[DFT (PBEsol)] (110) HfTa5Mo4 surface [P4/mmm, tetragonal], 9.1 Å thick film: density of states within about 0.2 eV of the Fermi level = 0.836 states/eV per atom
[DFT-LDA] Nb4Ru5Zn [P4/mmm]: density of states within about 0.2 eV of the Fermi level = 1.026 states/eV per atom
[DFT (PBEsol)] (100) Zr3Cr2N5 surface [C2/m, monoclinic], 13.1 Å thick film: density of states within about 0.2 eV of the Fermi level = 0.344 states/eV per atom, spin polarisation near the Fermi level = -17.17 %, largest spin moment on one atom = 2.269 μB
[DFT (PBEsol)] Fe2Co2Al [R-3m, rhombohedral]: density of states within about 0.2 eV of the Fermi level = 0.569 states/eV per atom, spin polarisation near the Fermi level = -23.47 %, largest spin moment on one atom = 2.396 μB, magnetocrystalline anisotropy (positive for an easy axis) = 0.088 meV/atom, magnetocrystalline anisotropy per volume (positive for an easy axis) = 1.266 MJ/m³, orbital moment of the most magnetic element = 0.051 μB
[r2SCAN+rVV10] (010) CoPt5 surface [Cmmm, orthorhombic], 17.4 Å thick film: density of states within about 0.2 eV of the Fermi level = 0.984 states/eV per atom, spin polarisation near the Fermi level = -8.09 %, largest spin moment on one atom = 2.358 μB
[r2SCAN+SOC] (110) Ti3MoCu2 surface [P4/mmm, tetragonal], 4.4 Å thick film: density of states within about 0.2 eV of the Fermi level = 0.947 states/eV per atom
[rev-vdW-DF2] Fe3Pt2Pd [P4/mmm, tetragonal]: density of states within about 0.2 eV of the Fermi level = 0.645 states/eV per atom, spin polarisation near the Fermi level = -44.11 %, largest spin moment on one atom = 2.842 μB
[HSE06 hybrid DFT] (001) YbAuIn2 surface [Cmcm, orthorhombic], 3.8 Å thick film (remark: doubtful): density of states within about 0.2 eV of the Fermi level = 0.750 states/eV per atom
[DFT (PBEsol)] KZrTe2 [R3m], (11-20) surface, 6.1 Å film: density of states within about 0.2 eV of the Fermi level = 0.481 states/eV per atom
[HSE06 hybrid DFT] (11-20) MnFePdNi surface [P3m1, trigonal], 3.8 Å thick film: density of states within about 0.2 eV of the Fermi level = 0.213 states/eV per atom, spin polarisation near the Fermi level = -8.66 %, largest spin moment on one atom = 4.147 μB
[TM] (001) ScTi3 surface [Cmcm, orthorhombic], 4.7 Å thick film: density of states within about 0.2 eV of the Fermi level = 1.585 states/eV per atom
[r2SCAN+rVV10] NbFeNiGa [I-4m2], (100) surface, 7.7 Å film: density of states within about 0.2 eV of the Fermi level = 0.944 states/eV per atom